1. monoclinic HfO2 (P21/c), Al_Hf–Al_Hf complex, total spin moment of 1 μB in the +1 charge state and 0 μB in the 0 charge state: DFT-HSE06 (remark: the same atoms are lower as another defect; the host also self-traps holes; from an extrapolated curve; such barriers missed their lab check, and real ones can be far lower) hole capture barrier E_b (classical, CCD, initial charge state q = 0) 0.03 eV, non-radiative hole-capture barrier by Marcus theory, starting from charge state 0 0.04 eV
2. β-Ga2O3, Ca_Ga–V_O complex, Ga site with 4 O neighbours at a mean 1.84 Å and O site with 3 Ga neighbours at a mean 1.91 Å, magnetic moment 1 μ_B at q = +2 and 0 μ_B at q = +1, metastable configuration at q = +1: DD-r2SCAN (remark: the host also self-traps holes; such barriers missed their lab check, and real ones can be far lower) hole capture barrier E_b (classical, CCD, initial charge state q = +1) 0.00 eV, non-radiative hole-capture barrier by Marcus theory, starting from charge state +1 0.00 eV
3. baddeleyite (ZrO2), N_i, spin state with total moment 0 μB for defect charge +5 and 1 μB for defect charge +4, metastable form of the defect at charge +5: HISS (remark: a lower electronic state was found; one charge is never the lowest (negative U); an unsure charge correction; the host also self-traps holes; such barriers missed their lab check, and real ones can be far lower) hole capture barrier E_b (classical, CCD, initial charge state q = +4) 0.18 eV, non-radiative hole-capture barrier by Marcus theory, starting from charge state +4 0.15 eV
4. diamond cubic Si, Au_Si–C_i complex, total spin moment of 2 μB in the +1 charge state and 1 μB in the 0 charge state: DFT-r2SCAN (remark: the same atoms are lower as another defect; the spin is unsure; from an extrapolated curve; such barriers missed their lab check, and real ones can be far lower) electron capture barrier E_b (classical, CCD, initial charge state q = +1) 1.25 eV